With r²SCAN+rVV10, we obtain for C12H24N2S2 (P-1) (at a pressure of 3 GPa) an electron effective mass of 3.05 electron masses.
With rev-vdW-DF2, we obtain for Ca2Li2STeF2 (P4mm) an electron effective mass of 0.44 electron masses.
Calculations on CdMnSe2 (Cm) (-0.8% isotropic strain within the (001) plane) with r²SCAN yield an electron effective mass of 0.17 electron masses.
With HSE, we obtain for Fr2AsOF5 (I4mm) (uniaxially strained by -2.4% along [110]) an electron effective mass of 0.56 electron masses.
With EV93, we obtain for InAlBP3 (Imm2) an electron effective mass of 0.43 electron masses.
Calculations on Zn3HgSe4 (Pmm2) with GGA-PBEsol yield an electron effective mass of 0.05 electron masses.
With mBJ, we obtain for CH4N2Se (Pnma) (on the lattice of CH4N2S) an electron effective mass of 1.92 electron masses.
Calculations on Zr2TiS6 (P-31m) with r²SCAN+rVV10 yield an electron effective mass of 0.70 electron masses.
With GLLB-SC, we obtain for CdCN2 (R-3m) (-1.6% biaxial strain in the (0001) plane) an electron effective mass of 0.73 electron masses.
Calculations on gamma-TeO2 (P212121) with GLLB-SC yield an electron effective mass of 0.80 electron masses.
Calculations on Ag2HfSe3 (C2/m) (at a pressure of 3 GPa) with r²SCAN yield an electron effective mass of 1.46 electron masses.
Calculations on C6H4ClNO2 (P-1) with DFT-LDA yield an electron effective mass of 1.73 electron masses.
With DFT-LDA, we obtain for PbBeZn2S4 (P3m1) (with the lattice vectors of PbBeZn2Se4) an electron effective mass of 1.04 electron masses.
With HSE06+D3(BJ), we obtain for C2I4O2Pt2 (C2/c) (-0.75% isotropic strain within the (001) plane) (remark: doubtful) an electron effective mass of 1.65 electron masses.
With DFT-LDA, we obtain for WSe2 (P-6m2) an electron effective mass of 0.47 electron masses.
Calculations on Ag4AlGa3S8 (C2) with GGA-PBEsol yield an electron effective mass of 0.15 electron masses.